DFT results

We ran HSE on interstitial O near the interface of amorphous HfO2 on amorphous In2O3 (2.5 Å into the amorphous HfO2 from interface 1, bonded to 2 Hf + 1 O at charge +2, bonded to 3 Hf at charge -2) (remark: one site in one model; the defect moves or rebonds away from this site; this method missed its lab check) and found that its effective correlation energy U_eff at charge state 0 is 1.16 eV. We ran r²SCAN on a Ga vacancy near the interface of Si3N4 on the polar faces of Al0.25Ga0.75N (0.7 Å into the Al0.25Ga0.75N from interface 1, the metal face, (0001), of Al0.25Ga0.75N against Si3N4, at a site bonded to 4 N) (remark: one site in one model; the same calculation in HSE06 missed its lab check) and found that its effective correlation energy U_eff at charge state -1 is 0.57 eV and its effective correlation energy U_eff at charge state -2 is 0.55 eV. We ran HISS on nitrogen substituting for oxygen near the interface of amorphous Al₂O₃ on amorphous InGaZn₄O₇ (1.0 Å into the amorphous InGaZn4O7 from interface 1, at a site bonded to 1 Al + 2 Ga + 1 Zn) (remark: one site in one model; a nearby site is lower; a lower state of another sort isn't counted; includes a wider rearrangement of the stack; not converged with the cell's size; an unsure charge correction; the same calculation in HSE06 missed its lab check) and found that its effective correlation energy U_eff at charge state +4 is -0.19 eV. We ran HISS on the Si-for-C substitution in the near-interface region of the SiO₂/4H-SiC(11̄00) stack (5.6 Å into the 4H-SiC from interface 1, at a site bonded to 4 Si) (remark: one site in one model; the same calculation in HSE06 missed its lab check) and found that its effective correlation energy U_eff at charge state +1 is 0.58 eV. We ran r²SCAN on V_Ge near the SiO₂/Si₀.₇₅Ge₀.₂₅(110) interface with Si₀.₇₅Ge₀.₂₅ coherently strained to Si (8.7 Å into the Si0.75Ge0.25 from interface 1, at a site bonded to 2 Ge + 2 Si) (remark: one site in one model; the same calculation in HSE06 missed its lab check) and found that its effective correlation energy U_eff at charge state +1 is 0.21 eV, its effective correlation energy U_eff at charge state 0 is 0.50 eV, its effective correlation energy U_eff at charge state -1 is 0.39 eV, its effective correlation energy U_eff at charge state -2 is 0.29 eV and its effective correlation energy U_eff at charge state -3 is 0.34 eV. When missing N atom near the interface of an Al₂SiO₅ film on GaN(0001) (3.5 Å into the GaN from interface 2, the N face, (000-1), of GaN against Al2SiO5, at a site bonded to 4 Ga) is calculated with r²SCAN (remark: one site in one model; the same calculation in HSE06 missed its lab check), the effective correlation energy U_eff at charge state 0 is -0.08 eV. When interstitial O near the interface of amorphous HfO2 on monolayer MoS2 (0.0 Å into the monolayer MoS2 from interface 2, bonded to 1 Hf + 1 S at charge 0, bonded to 1 Hf + 1 S at charge -2) is calculated with HSE06+D3(BJ) (remark: one site in one model; includes a wider rearrangement of the stack; not converged with the cell's size; this method missed its lab check), the effective correlation energy U_eff at charge state -1 is -0.08 eV. When O interstitial in amorphous In-Zn-O (In:Zn = 5:1) (at a site where it rests at charge 0 as a peroxide ion, with O bonded to In at 2.31 Å, In at 2.36 Å, In at 2.42 Å, and O bonded to Zn at 2.06 Å, In at 2.20 Å, In at 2.39 Å) is calculated with HISS (remark: a learned potential made the glass; not checked against measurements, and a related check on crystals missed; a single hole may be bound too weakly; one site in one model; a lower form of another sort isn't counted), the effective two-electron correlation energy (U_eff) is -1.51 eV. We ran HSE on a Ga vacancy near the interface between HfO₂ and GaN(0001) (4.2 Å into the GaN from interface 2, the N face, (000-1), of GaN against HfO2, at a site bonded to 4 N) (remark: one site in one model; the defect moves or rebonds away from this site; includes a wider rearrangement of the stack; this method missed its lab check) and found that its effective correlation energy U_eff at charge state +2 is -0.17 eV. We ran HSE on interstitial O atom in the vicinity of the a-SiO₂/a-InGaZnO₄ interface (3.7 Å into the amorphous InGaZnO4 from interface 1, bonded to 1 O at charge +2, bonded to 2 Ga + 1 In at charge -2) (remark: one site in one model; includes a wider rearrangement of the stack; the defect moves or rebonds away from this site; not converged with the cell's size; its depth differs with its charge; this method missed its lab check) and found that its effective correlation energy U_eff at charge state +1 is -0.93 eV and its effective correlation energy U_eff at charge state -1 is -0.61 eV. We ran HSE06 (relaxed in HSE06) on O interstitial in amorphous InGaZnO₄ (at a site where it rests at charge 0 as a peroxide ion, with O bonded to Ga at 1.86 Å, and O bonded to Zn at 2.01 Å, In at 2.15 Å) (remark: a learned potential made the glass; not checked against measurements, and a related check on crystals missed; one site in one model; includes a lasting rearrangement of the glass; a lower form of another sort isn't counted) and found that its effective two-electron correlation energy (U_eff) is -1.17 eV. We ran TASK on interstitial H atom in the vicinity of the a-La₂O₃/a-HfO₂ interface (1.2 Å into the amorphous La2O3 from interface 1, bonded to 1 O at charge +1, bonded to 3 La at charge -1) (remark: one site in one model; includes a wider rearrangement of the stack; the H stays a proton, with its electrons on the stack's own atoms; not converged with the cell's size; the same calculation in HSE06 missed its lab check) and found that its effective correlation energy U_eff at charge state 0 is -2.68 eV. We ran r²SCAN on V_Ge near the Al₂O₃/Ge(001) interface (7.6 Å into the Ge from interface 1, the upper (001) face of Ge against Al2O3, at a site bonded to 4 Ge) (remark: one site in one model; a nearby site is lower; a lower state of another sort isn't counted; not converged with the cell's size; the same calculation in HSE06 missed its lab check) and found that its effective correlation energy U_eff at charge state -2 is 0.49 eV. We ran r²SCAN on V_Al near the interfaces of SiO₂ on polar-terminated Al₀.₂₅Ga₀.₇₅N (5.8 Å into the Al0.25Ga0.75N from interface 1, the metal face, (0001), of Al0.25Ga0.75N against SiO2, at a site bonded to 4 N) (remark: one site in one model; the defect moves or rebonds away from this site; not converged with the cell's size; a broken-symmetry spin state; the same calculation in HSE06 missed its lab check) and found that its effective correlation energy U_eff at charge state +1 is -0.17 eV. When gallium vacancy near the heterointerface of pseudomorphic Al₀.₂₅Ga₀.₇₅N grown on GaN(0001) (6.1 Å into the Al0.25Ga0.75N from interface 2, the N face, (000-1), of GaN against Al0.25Ga0.75N, at a site bonded to 4 N) is calculated with HSE (remark: one site in one model; this method missed its lab check), the effective correlation energy U_eff at charge state -1 is 0.35 eV and the effective correlation energy U_eff at charge state -2 is 0.42 eV. When Ga_As defect near the interface between Al₂O₃ and As-terminated GaAs(001) (9.4 Å into the GaAs from interface 2, the lower As-terminated (001) face of GaAs against Al2O3, at a site bonded to 4 Ga) is calculated with HISS (remark: one site in one model; not converged with the cell's size; the same calculation in HSE06 missed its lab check), the effective correlation energy U_eff at charge state +1 is 0.27 eV, the effective correlation energy U_eff at charge state 0 is 0.47 eV and the effective correlation energy U_eff at charge state -1 is 0.32 eV. We ran HSE on the C interstitial near the Al₂O₃/4H-SiC(0001) interface (1.7 Å into the amorphous Al2O3 from interface 2, the C face, (000-1), of 4H-SiC against Al2O3, bonded to 1 Al + 2 O at charge 0, bonded to 2 Al + 1 O at charge -4) (remark: one site in one model; includes a wider rearrangement of the stack; its rebonding leaves an atom further out short of a bond; involves a charge that breaks a bond of the interface's own; the defect moves or rebonds away from this site; not converged with the cell's size; this method missed its lab check) and found that its effective correlation energy U_eff at charge state -1 is 0.02 eV and its effective correlation energy U_eff at charge state -2 is 2.08 eV. We ran HSE on a single oxygen vacancy near the interface between (100)-oriented orthorhombic HfO₂ and the amorphous SiO₂ beneath it (5.7 Å into the amorphous SiO2 from interface 1, at a site bonded to 2 Si) (remark: one site in one model; includes a wider rearrangement of the stack; this method missed its lab check) and found that its effective correlation energy U_eff at charge state +1 is -1.24 eV. We ran TASK on V_Ga near the interface of Al₂O₃ with the As-terminated (001) face of In₀.₅Ga₀.₅As (5.4 Å into the In0.5Ga0.5As from interface 2, the lower As-terminated (001) face of In0.5Ga0.5As against Al2O3, at a site bonded to 4 As) (remark: one site in one model; the defect moves or rebonds away from this site; includes a wider rearrangement of the stack; not converged with the cell's size; the same calculation in HSE06 missed its lab check) and found that its effective correlation energy U_eff at charge state 0 is -0.25 eV. When O vacancy near the amorphous HfO₂/amorphous Al₂O₃ interface (3.0 Å into the amorphous HfO2 from interface 1, at a site bonded to 3 Hf) is calculated with HSE (remark: one site in one model; not converged with the cell's size; a lower structure may be missing; this method missed its lab check), the effective correlation energy U_eff at charge state +1 is -0.27 eV. When O vacancy near the amorphous ZrO₂/amorphous Al₂O₃ interface (0.6 Å into the amorphous ZrO2 from interface 1, at a site bonded to 3 Zr) is calculated with TASK (remark: one site in one model; not converged with the cell's size; a lower structure may be missing; the same calculation in HSE06 missed its lab check), the effective correlation energy U_eff at charge state +1 is -0.14 eV. When Ga on Hf's site near the interface of amorphous HfO2 on amorphous InGaZn4O7 (0.4 Å into the amorphous HfO2 from interface 2, at a site bonded to 7 O) is calculated with HISS (remark: one site in one model; involves a charge at which the stack's own anions bond to each other; the same calculation in HSE06 missed its lab check), the effective correlation energy U_eff at charge state 0 is -0.90 eV. When O vacancy near the amorphous Al₂O₃/amorphous SiO₂ interface (3.2 Å into the amorphous Al2O3 from interface 2, at a site bonded to 3 Al) is calculated with r²SCAN (remark: one site in one model; not converged with the cell's size; an unsure charge correction; a lower structure may be missing; the same calculation in HSE06 missed its lab check), the effective correlation energy U_eff at charge state +1 is -0.79 eV. When near-interface H interstitial in HfO₂/Si(001) (0.5 Å into the Si from interface 2, the lower (001) face of Si against HfO2, bonded to 1 O at charge +1, bonded to 2 Hf at charge -1) is calculated with HISS (remark: one site in one model; its depth differs with its charge; the same calculation in HSE06 missed its lab check), the effective correlation energy U_eff at charge state 0 is -3.19 eV. When an extra iron atom in an interstitial position near the (001) Si/SiO₂ boundary (atomistic model 2) (1.5 Å into the Si from interface 1, bonded to 4 O at charge +2, bonded to 6 Si at charge -2) is calculated with r²SCAN (remark: one site in one model; includes a wider rearrangement of the stack; its rebonding leaves an atom further out short of a bond; the defect moves or rebonds away from this site), the effective correlation energy U_eff at charge state -1 is 0.13 eV. We ran HSE on near-interface H interstitial in SiO₂/Ge(001) (0.4 Å into the amorphous SiO2 from interface 2, bonded to 1 O at charge +1, bonded to 1 O at charge -1) (remark: one site in one model; includes a wider rearrangement of the stack; its rebonding leaves an atom further out short of a bond; the H stays a proton, with its electrons on the stack's own atoms; its depth differs with its charge; this method missed its lab check) and found that its effective correlation energy U_eff at charge state 0 is -0.87 eV. When interstitial O near the interface of amorphous Al2O3 on amorphous InGaZnO4 (0.9 Å into the amorphous Al2O3 from interface 2, bonded to 2 O at charge +2, bonded to 3 Al at charge -2) is calculated with r²SCAN (remark: one site in one model; not converged with the cell's size; the same calculation in HSE06 missed its lab check), the effective correlation energy U_eff at charge state -1 is -0.35 eV. We ran HISS on one N atom replacing one O atom in amorphous Ga-Zn oxide (Ga:Zn atomic ratio 1:5) (at an O site originally bonded to Zn at 1.85 Å, Zn at 1.94 Å, Zn at 2.02 Å, Zn at 2.44 Å) (remark: a learned potential made the glass; not checked against measurements, and a related check on crystals missed; a single hole may be bound too weakly; one site in one model; includes a lasting rearrangement of the glass) and found that its effective two-electron correlation energy (U_eff) is -0.02 eV. We ran TASK on an O vacancy near the interface of SiO₂ on relaxed Si₀.₂₅Ge₀.₇₅(001) (1.5 Å into the amorphous SiO2 from interface 1, at a site bonded to 2 Si) (remark: one site in one model; not converged with the cell's size; the same calculation in HSE06 missed its lab check) and found that its effective correlation energy U_eff at charge state +1 is -1.67 eV. We ran HISS on V_Ge near the GeO₂/Ge(001) interface (8.4 Å into the Ge from interface 2, at a site bonded to 4 Ge) (remark: one site in one model; not converged with the cell's size; the same calculation in HSE06 missed its lab check) and found that its effective correlation energy U_eff at charge state 0 is 0.26 eV, its effective correlation energy U_eff at charge state -1 is 0.23 eV, its effective correlation energy U_eff at charge state -2 is 0.36 eV and its effective correlation energy U_eff at charge state -3 is 0.36 eV. We ran r²SCAN on V_Si near the Al₂O₃/Si(001) interface (8.6 Å into the Si from interface 2, the lower (001) face of Si against Al2O3, at a site bonded to 4 Si) (remark: one site in one model; a nearby site is lower; a lower state of another sort isn't counted; not converged with the cell's size; the same calculation in HSE06 missed its lab check) and found that its effective correlation energy U_eff at charge state -2 is -0.04 eV and its effective correlation energy U_eff at charge state -3 is 0.49 eV. When O interstitial in amorphous In₂O₃ (at a site where it rests at charge 0 as a peroxide ion, with O bonded to In at 2.17 Å, In at 2.46 Å, In at 2.46 Å, and O bonded to In at 2.12 Å, In at 2.22 Å) is calculated with HSE (remark: a learned potential made the glass; not checked against measurements, and a related check on crystals missed; a single hole may be bound too weakly; one site in one model; may include the glass's own relaxation; includes a lasting rearrangement of the glass), the effective two-electron correlation energy (U_eff) is -0.56 eV.